Relaxed structures from a DFT study of C on B's site next to O on N's site in BN (F-43m)

They can include metastable forms, forms that only their symmetry keeps from distorting, and reference structures, such as a clean host or a free molecule. Many lattices were held, and may come from another functional. Learned potentials proposed many of the starting structures, and made any amorphous part.

A supercell with the defect (107 B, 1 C, 107 N and 1 O atoms, charge +1, net moment 1 μB), relaxed in HSE06:
216
Lattice="0 10.8294 0 -10.8294 0 0 0 0 10.8294" pbc="T T T"
B -5.415 1.806 0
B -9.023 5.408 0.002
B -5.416 5.416 0
B -1.805 5.415 0
B -10.823 7.208 0.006
B -7.209 7.209 0.006
B -8.983 8.984 0.03
B -5.408 9.023 0.002
B -7.208 10.823 0.006
C -10.627 10.627 0.202
N -9.918 0.836 0.911
N -6.314 0.899 0.903
N -2.689 0.904 0.881
N -8.135 2.689 0.899
N -4.512 2.707 0.9
N -0.904 2.689 0.881
N -9.929 4.504 0.9
N -6.319 4.506 0.902
N -2.707 4.512 0.9
N -8.117 6.308 0.906
N -4.506 6.319 0.902
N -0.899 6.314 0.903
N -9.912 8.103 0.917
N -6.307 8.117 0.906
N -2.689 8.135 0.899
N -8.102 9.912 0.917
N -4.504 9.929 0.9
N -0.836 9.918 0.911
B -1.79 0.015 1.804
B -7.216 1.798 1.806
B -3.608 1.809 1.802
B -0.015 1.79 1.804
B -9.027 3.601 1.802
B -5.416 3.608 1.805
B -1.809 3.608 1.802
B -10.827 5.408 1.806
B -7.216 5.407 1.807
B -3.608 5.416 1.805
B -9.012 7.201 1.817
B -5.407 7.216 1.807
B -1.798 7.216 1.806
B -10.799 8.984 1.845
B -7.201 9.012 1.817
B -3.601 9.027 1.802
B -8.984 10.799 1.845
B -5.408 10.827 1.806
N -8.112 0.894 2.717
N -4.505 0.902 2.702
N -0.898 0.899 2.707
N -9.929 2.689 2.694
N -6.318 2.703 2.705
N -2.705 2.705 2.703
N -8.123 4.503 2.706
N -4.511 4.511 2.705
N -0.901 4.505 2.702
N -9.923 6.308 2.712
N -6.313 6.313 2.709
N -2.703 6.318 2.705
N -8.113 8.113 2.716
N -4.503 8.123 2.706
N -0.894 8.112 2.717
N -9.912 9.912 2.726
N -6.307 9.923 2.712
N -2.689 9.93 2.694
B -3.604 0.002 3.606
B -9.023 1.798 3.613
B -5.414 1.804 3.608
B -1.807 1.807 3.612
B -7.22 3.606 3.609
B -3.611 3.611 3.607
B -0.001 3.604 3.606
B -9.022 5.407 3.613
B -5.413 5.413 3.61
B -1.804 5.413 3.608
B -10.823 7.209 3.62
B -7.213 7.213 3.616
B -3.606 7.22 3.609
B -9.012 9.012 3.628
B -5.407 9.022 3.613
B -1.798 9.023 3.613
B -10.823 10.823 3.621
B -7.209 10.823 3.62
N -9.926 0.899 4.515
N -6.315 0.901 4.514
N -2.706 0.903 4.509
N -8.124 2.703 4.511
N -4.513 2.708 4.508
N -0.902 2.706 4.509
N -9.927 4.506 4.51
N -6.318 4.51 4.511
N -2.707 4.513 4.508
N -8.12 6.313 4.516
N -4.51 6.318 4.511
N -0.9 6.315 4.514
N -9.923 8.117 4.521
N -6.313 8.12 4.516
N -2.703 8.124 4.511
N -8.117 9.923 4.521
N -4.506 9.927 4.51
N -0.899 9.926 4.515
B -5.416 0 5.414
B -1.805 0 5.414
B -7.221 1.804 5.415
B -3.615 1.807 5.409
B 0 1.806 5.414
B -9.024 3.608 5.414
B -5.417 3.611 5.412
B -1.807 3.614 5.409
B -7.219 5.413 5.416
B -3.611 5.417 5.412
B 0 5.415 5.414
B -9.022 7.216 5.422
B -5.413 7.219 5.416
B -1.804 7.221 5.416
B -10.827 9.023 5.421
B -7.216 9.022 5.422
B -3.608 9.024 5.414
B -9.023 10.827 5.421
N -8.127 0.902 6.324
N -4.519 0.904 6.31
N -0.905 0.905 6.316
N -9.929 2.707 6.317
N -6.321 2.708 6.316
N -2.713 2.713 6.308
N -8.124 4.511 6.318
N -4.515 4.515 6.314
N -0.904 4.519 6.31
N -9.927 6.319 6.323
N -6.318 6.318 6.319
N -2.707 6.321 6.316
N -8.123 8.123 6.326
N -4.511 8.124 6.318
N -0.901 8.127 6.324
N -9.929 9.929 6.325
N -6.319 9.927 6.323
N -2.707 9.929 6.317
B -7.223 0.002 7.226
B -3.624 0.003 7.205
B -0.004 0.004 7.22
B -9.027 1.81 7.221
B -5.421 1.807 7.215
B -1.815 1.815 7.201
B -7.222 3.611 7.218
B -3.616 3.616 7.213
B -0.003 3.624 7.205
B -9.024 5.415 7.221
B -5.417 5.417 7.218
B -1.807 5.421 7.215
B -7.22 7.22 7.223
B -3.611 7.222 7.218
B -0.001 7.223 7.226
B -9.027 9.027 7.228
B -5.415 9.024 7.221
B -1.809 9.027 7.221
N -9.948 0.904 8.14
N -6.32 0.903 8.123
N -2.731 0.911 8.098
N -8.126 2.705 8.124
N -4.521 2.713 8.116
N -0.911 2.732 8.098
N -9.929 4.512 8.122
N -6.321 4.513 8.121
N -2.713 4.521 8.116
N -8.124 6.318 8.126
N -4.513 6.321 8.121
N -0.902 6.32 8.123
N -9.929 8.135 8.14
N -6.318 8.124 8.126
N -2.705 8.126 8.124
N -8.135 9.93 8.14
N -4.512 9.929 8.122
N -0.904 9.948 8.14
B -9.025 0.015 9.039
B -5.415 0 9.024
B -1.848 0.02 8.981
B -7.217 1.807 9.023
B -3.628 1.815 9.014
B -0.02 1.848 8.981
B -9.027 3.608 9.02
B -5.421 3.615 9.022
B -1.815 3.628 9.014
B -7.221 5.414 9.025
B -3.615 5.421 9.022
B 0 5.415 9.024
B -9.023 7.216 9.031
B -5.413 7.221 9.025
B -1.807 7.217 9.023
B -7.216 9.023 9.031
B -3.608 9.028 9.02
B -0.014 9.025 9.039
O -1.047 1.047 9.782
N -8.122 0.899 9.931
N -4.513 0.905 9.924
N -9.948 2.689 9.925
N -6.319 2.706 9.927
N -2.731 2.732 9.918
N -8.127 4.505 9.928
N -4.519 4.519 9.925
N -0.905 4.513 9.924
N -9.926 6.314 9.93
N -6.315 6.315 9.928
N -2.705 6.32 9.927
N -8.112 8.112 9.935
N -4.505 8.127 9.928
N -0.898 8.123 9.931
N -6.314 9.926 9.93
N -2.689 9.948 9.925
N -9.918 9.918 9.993
B -3.61 0.004 10.825
B -9.025 1.791 10.814
B -1.848 1.848 10.809
B -7.223 3.604 10.827
B -3.624 3.624 10.827
B -0.004 3.61 10.825
B -3.604 7.223 10.828
B -1.79 9.025 10.814
